Q: What does DFT (r2SCAN) give for ZrSi2O6 (P-31m)?
A: The stiffness matrix element C13 is 162.4 GPa, the stiffness matrix element C33 is 406.0 GPa, the stiffness matrix element C44 is 161.0 GPa, the polycrystalline Poisson's ratio ν (Hill average) is 0.262, the isotropic aggregate V_P is 9.946 km/s and the transverse wave speed c_T in a polycrystalline solid is 5.652 km/s.

Task: estimate the optB88-vdW result for BaHN (I4mm).
Answer: stiffness matrix element C13 24.85 GPa, stiffness matrix element C33 102.4 GPa, stiffness matrix element C44 10.69 GPa, polycrystalline Poisson's ratio ν (Hill average) 0.305, isotropic aggregate V_P 4.084 km/s and transverse wave speed c_T in a polycrystalline solid 2.161 km/s

Task: estimate the DFT (PBEsol) result for CdBeZn2S4 (R3m).
Answer: stiffness matrix element C13 48.74 GPa, stiffness matrix element C33 154.6 GPa, stiffness matrix element C44 25.92 GPa, polycrystalline Poisson's ratio ν (Hill average) 0.322, isotropic aggregate V_P 5.308 km/s and transverse wave speed c_T in a polycrystalline solid 2.720 km/s

Q: What does DFT (PBEsol) give for Mg3Be3Se4Te2 (P3m1)?
A: The stiffness matrix element C13 is 32.33 GPa, the stiffness matrix element C33 is 115.6 GPa, the stiffness matrix element C44 is 15.81 GPa, the polycrystalline Poisson's ratio ν (Hill average) is 0.319, the isotropic aggregate V_P is 4.523 km/s and the transverse wave speed c_T in a polycrystalline solid is 2.331 km/s.